Calculated properties

Formula, Space group, Method, Transverse sound velocity vt of the polycrystalline aggregate [km s⁻¹], Debye temperature from elastic constants [K]
Ag2HgBr2I2, P1, AM05, 0.915, 93.45
In2GaBSb4, Pmm2, GGA-PBEsol, 2.141, 233.0
Mg2Cd2ZnTe5, Imm2, GGA-PBEsol, 1.685, 176.5
Rb6ICl5, P-62m, GGA-PBEsol, 1.507, 150.1
Sr5Te4Se, C2/m, r²SCAN, 2.240, 223.2
Mg3PbSe4, Pmmm, GGA-PBEsol, 2.555, 298.7
Cs2CaI3Cl, Immm, GGA-PBEsol, 1.224, 115.4
Ag2AlGaS2Te2, P1, PET-MAD-S 1.6 (machine-learned potential), 1.840, 208.8
Cs3KAg2Sb2, Pm, PET-OMat-S+D3(BJ) (machine-learned potential), 1.121, 110.2
Mg2CdHgS2Se2, Pmm2, PET-OMAD-S (machine-learned potential), 1.753, 200.2
Ag2CdSiSe4, Pmn21, GGA-PBEsol, 1.648, 189.6
SnPb3Ge2Si2, C2, PET-OMAD-S (machine-learned potential), 1.690, 182.4
In3GaBNP4, Cm, PET-OMAD-S (machine-learned potential), 2.924, 364.9
Al7NP6, I-4m2, GGA-PBEsol, 4.439, 555.8
CaB2ZrS3O3, P1, GGA-PBEsol, 3.290, 443.4
InBNAs, Amm2, rev-vdW-DF2, 2.153, 266.9